Computed values

We ran r²SCAN ΔSCF on HSE06 geometries on an O atom (bonded to 2 Hf at 1.91 to 1.98 Å with an angle of 119°; 2.3 Å from the defect's centre; 0.2 Å into the amorphous SiO2 from the interface) at interstitial H (charge -1; 2.5 Å into the amorphous SiO2 from the interface) in a stack of amorphous Hf0.5Zr0.5O2 on an amorphous SiO2 substrate (remark: atoms' shifts narrowly missed their lab check; one small model of the interface; includes this model's interface dipole) and found that its ΔE_B(O 1s) referenced to the average line position inside the a-Hf0.5Zr0.5O2 layer without the defect is -1.07 eV.

We ran PBEsol ΔSCF on HSE06 geometries on an O atom (bonded to 4 Hf at 2.09 to 2.26 Å; 2.5 Å from the defect's centre; 3.9 Å into the amorphous HfO2 from the interface) at an O vacancy (charge 0; 5.3 Å into the amorphous HfO2 from the interface) in a stack of HfO2 layer on the (001) surface of silicon (remark: atoms' shifts narrowly missed their lab check; one small model of the interface) and found that its ΔE_B(O 1s) referenced to the average line position inside the a-HfO2 layer without the defect is -0.11 eV, its initial-state O 1s CLS vs. the mean line of the defect-free a-HfO2 interior is 0.03 eV and its ΔBE(O 1s), final-state component, w.r.t. avg. BE inside defect-free a-HfO2 is -0.14 eV.

We ran r²SCAN ΔSCF on r²SCAN+rVV10 geometries on a surface O atom (bonded to 4 La; 3.1 Å below the adsorbate-free surface's top heavy atom) beside intact adsorbed HCOOH on hydroxylated (0001) surface of hexagonal La2O3 with 10.0 OH groups per nm² (coverage = 0.83/nm2) (remark: its lab check passed, but had no case like this; one of several forms of this termination; the surface is metastable, as it has a lower form; the substrate's O line converged slowly; at best metastable, as a reacted form is lower; a bond of the surface opens; a little less sure, as it converged slowly) and found that its O 1s binding energy shift relative to the substrate peak is -0.27 eV and its final-state (screening) contribution to the O 1s binding energy shift from the substrate line is -0.13 eV.

When an O atom (bonded to 1 H at 0.97 Å and 2 Si at 1.71 to 1.76 Å; bonded to the added H; 2.3 Å into the amorphous SiO2 from the interface) at interstitial H (charge +1; 3.3 Å into the amorphous SiO2 from the interface) in a stack of amorphous Al2O3 on an amorphous SiO2 substrate is calculated with PBEsol ΔSCF on HSE06 geometries (remark: atoms' shifts narrowly missed their lab check; one small model of the interface), the O 1s binding energy shift with respect to the same atom without the defect is 4.24 eV, the O 1s chemical shift due to initial-state effects, relative to the same atom in the defect-free system is 3.90 eV and the O 1s chemical shift due to final-state effects, relative to the same atom in the defect-free system is 0.34 eV.

We ran r²SCAN ΔSCF on r²SCAN+rVV10 geometries on an O atom (bonded to C, and to Si of the surface) of intact adsorbed HCOOH on bare (0001) β-Si3N4 (coverage = 0.67/nm2) (remark: not checked against measurements; the surface is metastable, as it has a lower form; at best metastable, as a reacted form is lower) and found that its ΔBE(O 1s) vs. O bonded to C in HCOOH(g) is -1.40 eV, its O 1s binding-energy shift excluding final-state relaxation, relative to O bound to C in gaseous HCOOH is 0.52 eV and its final-state effect on the O 1s core-electron binding energy shift from O bonded to C in gaseous HCOOH is -1.92 eV.

We ran HSE06 ΔSCF on r²SCAN geometries on an O atom (neighbours Ga at 1.82 Å (which has 4 O), Ga at 1.84 Å (5 O), Ga at 2.31 Å (5 O); 3.41 Å from the defect) at an O vacancy holding one H (charge +1; as H on metal; the missing O was bonded to 3 Ga; nearest metals Ga at 1.6 Å, Ga at 1.9 Å, Ga at 2.3 Å, Ga at 3.2 Å and Ga at 3.6 Å) in amorphous Ga-Zn mixed oxide with a molar Ga-to-Zn ratio of 5:1 (remark: not checked against measurements; a learned potential made the glass; includes a lasting rearrangement of the glass; without the cell's charged background, about 0.2 eV higher per unit of positive charge) and found that its E_B(O 1s) − ⟨E_B(O 1s, defect-free film)⟩ is -0.69 eV.

When an O atom (neighbours Ga at 1.88 Å (which has 4 O), Ga at 1.90 Å (4 O), Ga at 1.91 Å (4 O); 2.08 Å from the defect) at an O vacancy (charge +2; the missing O was bonded to 3 Ga; nearest metals Ga at 2.0 Å, Ga at 2.1 Å, Ga at 2.2 Å, In at 3.2 Å and Ga at 3.7 Å) in amorphous In-Ga mixed oxide with a molar In-to-Ga ratio of 1:2 is calculated with r²SCAN ΔSCF (remark: not checked against measurements; a learned potential made the glass; includes a lasting rearrangement of the glass; without the cell's charged background, about 0.2 eV higher per unit of positive charge), the E_B(O 1s) − ⟨E_B(O 1s, defect-free film)⟩ is 1.14 eV.

When an O atom (neighbours Zn at 1.91 Å (which has 4 O), In at 2.06 Å (5 O), In at 2.14 Å (4 O); 3.15 Å from the defect) at an O vacancy (charge 0; the missing O was bonded to 1 In and 3 Zn; nearest metals In at 1.4 Å, Zn at 1.9 Å, Zn at 2.0 Å, Zn at 2.2 Å and Zn at 3.2 Å) in amorphous In-Ga-Zn oxide (In:Ga:Zn = 2:1:3) is calculated with HSE06 ΔSCF on r²SCAN geometries (remark: not checked against measurements; a learned potential made the glass), the E_B(O 1s) − ⟨E_B(O 1s, defect-free film)⟩ is -0.36 eV.

We ran r²SCAN ΔSCF on an O atom (neighbours Zn at 1.86 Å (which has 3 O), In at 2.07 Å (4 O), In at 2.11 Å (5 O); 2.5 Å from the defect) at an O vacancy holding one H (charge +1; as H on metal; the missing O was bonded to 3 In and 1 Ga; nearest metals Ga at 1.7 Å, In at 2.4 Å, In at 2.4 Å, In at 2.8 Å and Zn at 3.5 Å) in amorphous phase of In-Ga-Zn-O with 5:1:6 cation stoichiometry (remark: not checked against measurements; a learned potential made the glass; without the cell's charged background, about 0.2 eV higher per unit of positive charge) and found that its E_B(O 1s) − ⟨E_B(O 1s, defect-free film)⟩ is 0.11 eV.

We ran r²SCAN ΔSCF on HSE06 geometries on an O atom (bonded to 1 Al at 1.80 Å and 2 Hf at 2.08 to 2.24 Å; 2.4 Å from the defect's centre; 0.8 Å into the amorphous HfO2 from the interface) at interstitial H (charge -1; 0.2 Å into the amorphous HfO2 from the interface) in a stack of amorphous HfO2 on an amorphous Al2O3 substrate (remark: atoms' shifts narrowly missed their lab check; one small model of the interface; includes a wider rearrangement of the stack) and found that its O 1s binding energy shift with respect to the same atom without the defect is -0.19 eV.

We ran PBEsol ΔSCF on r²SCAN geometries on F_O–Si_Hf in hafnon (hafnium orthosilicate) (charge +1, atom: O with 2 Si at 1.67 to 1.70 Å and 1 Hf at 2.20 Å, 1.7 Å from the defect) (remark: such values missed their lab check) and found that its O 1s binding energy shift with respect to the pristine bulk is 1.70 eV.

We ran HSE06 ΔSCF on an O atom (bonded to 1 Ga at 1.97 Å and 2 Hf at 2.05 to 2.11 Å; 2.3 Å from the defect's centre; 1.0 Å into the amorphous HfO2 from the interface at the Ga face (0001) of GaN) at an O vacancy (charge +2; 2.5 Å into the amorphous HfO2 from the interface at the Ga face (0001) of GaN) in a stack of HfO2 on GaN(0001) (remark: atoms' shifts narrowly missed their lab check; one small model of the interface) and found that its O 1s binding energy shift with respect to the same atom without the defect is 0.73 eV.

When an O atom (neighbours Ga at 1.86 Å (which has 4 O), Ga at 1.88 Å (4 O), Zn at 1.90 Å (3 O); 2.85 Å from the defect) at an O vacancy (charge +2; the missing O was bonded to 1 In, 1 Ga and 2 Zn; nearest metals Ga at 2.5 Å, In at 2.6 Å, Zn at 2.6 Å, Zn at 3.4 Å and Ga at 3.5 Å) in amorphous phase of In-Ga-Zn-O with 1:2:1 cation stoichiometry is calculated with LAK ΔSCF on r²SCAN geometries (remark: not checked against measurements; a learned potential made the glass; without the cell's charged background, about 0.2 eV higher per unit of positive charge), the E_B(O 1s) − ⟨E_B(O 1s, defect-free film)⟩ is 1.01 eV.

We ran HSE06 ΔSCF on r²SCAN+rVV10 geometries on an O atom (in C9H21O3Ti; bonded to C and Ti) of the adsorbed product of the step Ti(OiPr)4 → Ti(OiPr)3* + OiPr* on bare anatase TiO2(101) (coverage 0.86 per nm²) (remark: not checked against measurements; the product may have lower forms) and found that its ΔE_B(O 1s) relative to O bonded to C and Ti in the free TTIP molecule is 0.92 eV.

We ran r²SCAN ΔSCF on HSE06 geometries on an O atom (bonded to 1 Ga at 1.84 Å, 1 Zn at 2.16 Å and 2 In at 2.22 to 2.44 Å; 2.8 Å from the defect's centre; 3.8 Å into the amorphous InGaZnO4 from the interface) at interstitial O (charge -2; 3.6 Å into the amorphous InGaZnO4 from the interface) in a stack of amorphous SiO2 on an amorphous InGaZnO4 substrate (remark: atoms' shifts narrowly missed their lab check; one small model of the interface; includes a wider rearrangement of the stack) and found that its O 1s binding energy shift with respect to the same atom without the defect is -0.44 eV.

When an O atom (bonded to 1 Al at 1.80 Å, 1 Ga at 1.83 Å and 1 In at 2.14 Å; 2.6 Å from the defect's centre; 0.4 Å into the amorphous Al2O3 from the interface) at an O vacancy with added F (charge +1; 2.3 Å into the amorphous Al2O3 from the interface) in a stack of amorphous Al2O3 on an amorphous InGaZnO4 substrate is calculated with r²SCAN ΔSCF on HSE06 geometries (remark: atoms' shifts narrowly missed their lab check; one small model of the interface), the ΔE_B(O 1s) referenced to the average line position inside the a-Al2O3 layer without the defect is 0.24 eV.